Calculated properties

| Crystal | Symmetry | Functional | Remark | Energy of formation [eV per atom] |
|---|---|---|---|---|
| ScO | #166 | r2SCAN+D3(BJ) | - | -3.2 |
| Mg3Sr4 | #139 | HSE06 | doubtful: it includes the strain energy of another functional's geometry | 0.0 |
| Pb2SiGe7 | Imm2 | PET-OMAD-S (machine-learned potential) | - | 0.1 |
| WNbO5 | #129 | r2SCAN+rVV10 | doubtful: it includes the strain energy of another functional's geometry | -2.4 |
| Hf4Cu4Ge2Si2Bi3Sb | #42 | LDA | doubtful: it includes the strain energy of another functional's geometry | -0.1 |
| HfTa2MoC4 | I-4m2 | r2SCAN | - | -0.6 |
| Sr2OTe | #63 | PBEsol | - | -2.2 |
| PbAgCs2Br3Cl3 | #42 | vdW-DF3-opt1 | - | -1.4 |
| InScS2 | #166 | LAK | doubtful: it includes the strain energy of another functional's geometry | -1.6 |
| ordered NiGa0.8Al0.2 | #123 | r2SCAN | - | -0.4 |
| LaPt2Zn2 | I4/mmm | optB88-vdW | doubtful: it includes the strain energy of another functional's geometry | -0.8 |
| Ni3TiSi8 | #166 | HSE06 | - | -0.3 |